DFT results

According to G0W0@HSE06 with spin-orbit coupling, SrCdInSb2 [R-3m] (start: HSE06) has an energy margin of the class assignment at the G0W0 level of 0.21 eV, a signed inversion gap at the G0W0 level (negative when bands are inverted) of 0.21 eV and a persistent inversion energy in the single-shot GW approximation of 0.21 eV. According to r²SCAN+U, Ge2MoO6 [C2/c] has a ΔH_f of -1.85 eV/atom. At the r2SCAN meta-GGA level, TcTe3O8 [Ia-3] shows a cell volume per atom of 14.3 A^3/atom. According to r²SCAN+rVV10, Cd3TeO5 [P21] has a ΔH_f of -1.26 eV/atom. According to r²SCAN+rVV10, the (110) surface of TlAgHg2Te4 [I-42m] has a surface energy γ of 0.30 J m⁻². According to r²SCAN+DMFT at 600 K with a fixed double counting, paramagnetic, Nb4Mn2Ge [P6/mmm] (double counting: fixed, bands: r2scan, kelvin: 600) has a paramagnetic DMFT band gap of 0.0 eV, a mass enhancement m*/m from DFT+DMFT of 1.50, a Sommerfeld constant per formula unit calculated within DMFT of 32.6 mJ/(mol K²), a DMFT long-time local moment along one axis in the paramagnetic state, maximum over sites of 0.80 μB and a max. local √⟨m_z²⟩ (DMFT) of 2.21 μB. According to r2SCAN meta-GGA, Mn4Tl3As4 [I4/mmm] has a largest local moment of 3.84 μB, a volume magnetization μ_0M of 0.00 T, an abs((N_↑ − N_↓)/(N_↑ + N_↓)) at E_F of 0.00 % and a magnetic energy difference ΔE = E_other − E_FM (lowest-energy other order) of -275 meV per magnetic atom. According to r2SCAN meta-GGA, Ta7C [C2/m] has a ΔH_f of -0.15 eV/atom.